Calculated properties

P21/c ZrO2 with 6.25% of the cations replaced by Y and 3.12% by Mo, stress-free, one quasi-random Zr29Y2MoO64 cell
functional: r2SCAN+rVV10
effective coordination number of Y: 6.7
mean bond length of Y: 2.254 Å
effective coordination number of Zr: 6.7
mean bond length of Zr: 2.142 Å
effective coordination number of Mo: 5.8
mean bond length of Mo: 1.948 Å

gaseous Mo(CH3O)2Cl2
functional: ωB97M-V//ωB97X-D3(BJ)
remark: the singlet is spin-contaminated, so the true gap may be twice this
energy of the singlet relative to the triplet: 35.6 kJ/mol

(001) facet of monoclinic ZrO2 hydroxylated to 7.5 bridging OH sites per nm², band of the Si-O stretch of O bonded to Si and two Zr (mixed with the skeletal bend at Si bonded to three C and O; one mode per cell) at the reacting site after the step O-H* + SiMe3(NMe2) → O-SiMe3* + HNMe2, 1.1 nm² cell
functional: rev-vdW-DF2
remark: not checked against measurements; the product may have lower forms
infrared intensity (per cell, field normal to the surface): 180 km/mol

monoclinic HfO2(-111) with hydroxyl coverages of 2.3 OH/nm² (terminal) and 2.3 OH/nm² (bridging), reaction O-Co(C5H5)* + H2O → O-Co(OH)* + CpH (co-reactant's ligand exchange; following O-H* + CoCp2 → O-Co(C5H5)* + CpH; the grafted Co is bonded to two O of the surface), 1.31 nm² cell
functional: transition-state theory on r2SCAN+rVV10
remark: this method missed its lab check on barriers; a spin crossing wasn't calculated; the barrier may be largely the molecule's release from another site; the products lie above the transition state
log10 of the rate of crossing the barrier in s⁻¹ (from the gas at 1 Torr, per free site, 400 °C): 3.9
log10 of the rate constant of crossing the barrier in s⁻¹ (from the adsorbed state, 100 °C): -0.8
log10 of the rate constant of crossing the barrier in s⁻¹ (from the adsorbed state, 200 °C): 2.1
log10 of the rate constant of crossing the barrier in s⁻¹ (from the adsorbed state, 300 °C): 3.9
log10 of the rate constant of crossing the barrier in s⁻¹ (from the adsorbed state, 400 °C): 5.3

hydroxylated α-Al2O3(0001) surface with 15.3 bridging OH groups per nm², band of the bend of OH bonded to two Al (the highest in wavenumber of 4 such; one mode per cell) at the reacting site after the step O-SiMe3* + ZnEt2 → O-ZnEt* + SiMe3Et (earlier: SiMe3(NMe2) binds at O-H and loses NMe2 as HNMe2), 1.4 nm² cell
functional: PBEsol
remark: such values missed their lab check in r2SCAN+rVV10; another conformer than in r2SCAN+rVV10; the product may have lower forms
harmonic wavenumber: 980 cm-1

3C-silicon carbide, Sc dopant on a Si site (ScSi), 3C polytype, charge 0, spin 1/2, about C3v symmetry, nucleus: Si with 4 C at 1.87 to 1.88 Å, 1.87 Å from the atom with the most spin, mean of 3 alike
functional: DD-PBE0 on HSE06 geometries
net spin on the atom (in its Voronoi cell): 0.004 electrons

dissociation of adsorbed MoOCl4 into adsorbed MoCl4 and O on I-covered, Si-terminated tetragonal MoSi2(112) (5.6 I nm⁻²), 1.24 nm² cell
functional: rev-vdW-DF2
remark: this method missed its lab check on clean surfaces' barriers; the surface itself rearranges; the layer rearranges into a higher form than its reference, and a lower one may exist; the barrier may be too high, as the path starts above the reactants' lowest state; the search may have missed a lower arrangement of the layer
activation barrier from the adsorbed reactant: 1.60 eV

amorphous InZnO_x (In/Zn = 1/1), metal with a share of the trapped electrons at interstitial H (charge -1; with two electrons trapped on metals)
functional: LAK ΔSCF on r2SCAN geometries
remark: not checked against measurements; a learned potential made the glass; without the cell's charged background, about 0.2 eV higher per unit of positive charge; most sites may ionize in a larger cell; most sites include a lasting rearrangement of the glass; most sites are probably less stable than at charge +1
core-level Zn 2p binding-energy shift (relative to its element's mean in the defect-free film, mean over 13 sites where that is Zn): -0.13 eV
core-level Zn 2p binding-energy shift (relative to its element's mean in the defect-free film, lowest of 13 sites where that is Zn): -0.47 eV
core-level Zn 2p binding-energy shift (relative to its element's mean in the defect-free film, highest of 13 sites where that is Zn): 0.35 eV